DFT results

crystal, system, functional, remark, "adsorption energy for molecular (undissociated) adsorption, negative if favourable [eV]"
bare Cu(111), "H2 adsorbed, 0.88 nm² cell", RPBE//r2SCAN+rVV10, not checked against measurements, 0.02
bare C54-TiSi2(001) slab, "HfCl4 adsorbed on a full inhibitor layer of (dimethylamino)trimethylsilane (bound by SiMe3(NMe2) → SiC3H9* + C2H6N*; 1.3 per nm²), A = 1.57 nm² per cell", rev-vdW-DF2//r2SCAN+rVV10, not checked against measurements; it binds more strongly between the inhibitors; the slab has a lower form, -0.56
amorphous SiO2 with 4.1 OH per 100 Å² of surface, "HfCl4 adsorbed on a full inhibitor layer of HCOOH (bound by HCOOH + OH* → CHO2* + H2O; 4.1 per nm²), less one molecule per cell,, A = 1.45 nm² per cell", ωB97M-V//r2SCAN+rVV10, not checked against measurements; one patch of a glass that a learned potential made; the slab has a lower form, -1.25
amorphous Al2O3 with 7.2 OH per nm², "H2 adsorbed on a full inhibitor layer of pyrrole (bound by pyrrole + OH* → C4H4N* + H2O; 2.7 per nm²), 1.11 nm² cell", rev-vdW-DF2//r2SCAN+rVV10, r2SCAN+rVV10 missed its lab check on layers' densities and losses; one patch of a glass that a learned potential made; the slab has a lower form, -0.10
hydroxylated m-ZrO2(-111) with 4.5 × 10¹⁴ bridging OH/cm², "aniline adsorbed, A = 1.33 nm² per cell", rev-vdW-DF2//r2SCAN+rVV10, not checked against measurements; includes a rearrangement of the surface, -1.47
amorphous TiO2 with 4.1 OH per 100 Å² of surface, "bis(ethylcyclopentadienyl)ruthenium adsorbed on a full inhibitor layer of acetic acid (bound by AcOH + OH* → C2H3O2* + H2O; 4.1 per nm²), A = 1.46 nm² per cell", r2SCAN+rVV10, not checked against measurements; one patch of a glass that a learned potential made, -0.98
bare W(110), "butylsilane adsorbed, 1.13 nm² cell", RPBE//r2SCAN+rVV10, not checked against measurements, -1.89
clean TiN (100) facet, "bis(dimethylamino)dimethylsilane adsorbed, A = 1.16 nm² per cell", r2SCAN+rVV10, not checked against measurements, -1.43